Compound	Symmetry	Method	Formation energy [eV per atom]
PdGe2Te3Se	R-3m	r2SCAN meta-GGA	-0.18